First-principles data

1. trigonal strontium magnesium hydride Sr2MgH6 (space group P-3m1, trigonal): the RPA on a reaction (on r2SCAN's orbitals) ΔE_RPA for H2 evolution 0.88 eV per molecule
2. SrAlH5 (space group Pbcm): the RPA on a reaction (on r2SCAN's orbitals) ΔE_RPA for H2 evolution 0.41 eV per molecule
3. cubic strontium ruthenium hydride Sr2RuH6 (space group Fm-3m, cubic): the RPA on a reaction (on r2SCAN's orbitals) ΔE_RPA for H2 evolution 1.88 eV per molecule
4. tetragonal sodium gallium hydride Na2GaH5 (space group I4_1/amd, tetragonal): the RPA on a reaction (on r2SCAN's orbitals) ΔE_RPA for H2 evolution -0.07 eV per molecule
5. monoclinic K2BH4 (space group P2_1/m, monoclinic): the RPA on a reaction (on r2SCAN's orbitals) ΔE_RPA for H2 evolution 1.05 eV per molecule
6. orthorhombic titanium hydride Ti3H2 (space group Immm, orthorhombic): the RPA on a reaction (on r2SCAN's orbitals) ΔE_RPA for H2 evolution 1.17 eV per molecule
7. Mg2FeH6 (space group Fm-3m): the RPA on a reaction (on r2SCAN's orbitals) ΔE_RPA for H2 evolution 0.85 eV per molecule
8. NaMgRhH6 (space group F-43m): the RPA on a reaction (on r2SCAN's orbitals) ΔE_RPA for H2 evolution 0.36 eV per molecule